LaB3O6 (C2/c); DFT-HSE06; calculated least direct gap 7.40 eV
Ni2Th7O12 (P-3m1); r2SCANh; energy of formation -3.65 eV/atom
Ag2Hg2SbZr15 (R-3m, No. 166), neutral V_{Hg} center, Hg-rich growth conditions; r2SCAN+rVV10; defect formation energy 3.83 eV
LiAl5S8 (F-43m), no spin; r2SCAN+rVV10; volume 17.7 Å³/atom
Al15As31Ga16Si2 (R3m, No. 160); HSEsol; calculated band gap 0.43 eV
AlHfSc (Cmmm, No. 65); DFT-r2SCAN (remark: the magnetic order is undecided); net moment 0.00 μB/atom
CeCoGa (C2/m); DFT-PBEsol; volume 17.6 Å³/atom
GeRu4Si3 (R3, No. 146); DFT-HSE06; calculated least direct gap 0.80 eV; calculated band gap with spin-orbit coupling 0.60 eV
C2GeTaY2 (P6_3/mmc, No. 194); DFT-r2SCAN; mean surface energy of the equilibrium shape 1.44 J/m²; share of the equilibrium shape on its main form of face 49 %; flatness of the equilibrium shape 1; elongation of the equilibrium shape 1.66; formation energy of a 5 nm particle -0.465 eV per atom
Be2CN4Si3 (F222, No. 22); a calculation of effective masses (r2SCAN on HSE06's structure, without spin-orbit coupling); density-of-states mass of the electrons 0.38 mₑ; density-of-states mass of the holes 2.39 mₑ; mean hole mass 1.32 mₑ; electrons' least distance to the next band, among the states near their edge 0.58 eV; electron mass in the lightest direction 0.30 mₑ; electron mass in the heaviest direction 0.59 mₑ
CaGa2Te4 (I-4); DFT-r2SCAN; bulk modulus 20 GPa
Ga3Ni2Pt(210) slab (P2_12_12_1, No. 19), without spin polarization; DFT-r2SCAN; surface energy 1.48 J/m2
GaIr3Sb (P4/nmm, No. 129); DFT-r2SCAN; density 15.43 g/cm³; cohesive energy 5.43 eV/atom; states at Fermi level 0.222 per eV per atom
CeMgZr3N6 (P21/m); DFT-r2SCAN; bulk modulus 203 GPa
HfPtGe (P63mc), (10-10) surface; DFT-r2SCAN; work function 3.69 eV
C2GeHfTa2 (P6_3/mmc, No. 194); DFT-r2SCAN; density 13.02 g/cm³; energy above competing phases 20 meV/atom; cohesive energy 7.61 eV/atom; states at Fermi level 0.35 per eV per atom
CsLa2CuSe4 (Cmcm); DFT-HSE06; calculated band gap 1.88 eV
CoNi4 (I4/m, No. 87); DFT-r2SCAN; volume 10.5 Å³/atom
spinel Sc2Se4Zn; a fit to the RPA's screening (on r2SCAN's bands); inverse range of the screening 1.24 Å⁻¹
Cu3N4Ni9Zn4 (Pm-3m, No. 221); DFT-r2SCAN; density 8.12 g/cm³; cohesive energy 4.01 eV/atom; states at Fermi level 0.464 per eV per atom
Bi2HgO2SeS (Pmm2); DFT-HSE06; calculated least direct gap 1.85 eV
In3Ir6S4Sb (P2/m, No. 10); DFT-HSE06 (remark: with spin-orbit coupling); energy above competing phases 41 meV/atom
Er3Ge2Ru2Si(010) slab (Cmcm, No. 63); DFT-r2SCAN; adsorption energy of N by r2SCAN -1.59 eV
GeHg10S8Se4Tc (Pc, No. 7); r2SCAN+rVV10; volume 25.5 Å³/atom
Ga3Sc(0001) slab (P6_3/mmc, No. 194); DFT-r2SCAN; surface energy 1.00 J/m2
Ge2Pt3 (Pnma, No. 62); DFT-r2SCAN; energy of formation -0.29 eV/atom
N4Y2Zn3 (P2_1/m, No. 11); DFT-r2SCAN; volume 13.0 Å³/atom
W2Ge3Si (P4mm), dilute As solute; DFT-r2SCAN; heat of solution of As on Ge's site 0.31 eV; heat of solution of As on Ge's site at saturation 0.47 eV; change of volume by one atom of As on Ge's site 1.0 Å³
Mg8Zn9Al3 (Im-3); DFT-r2SCAN; volume 17.0 Å³/atom
C3Nb4 (R-3m, No. 166), without spin polarization; DFT-r2SCAN; density 7.74 g/cm³; cohesive energy 7.59 eV/atom; states at Fermi level 0.257 per eV per atom
AlInP2 (Pna2_1, No. 33); the study of doping limits (r2SCAN, against HSE06's band edges); p-type doping limit above the valence-band top -0.35 eV; n-type doping limit below the conduction-band bottom -0.14 eV; higher doping limit -0.14 eV
Mo5O12 (R-3c); r2SCAN+U; bulk modulus 58 GPa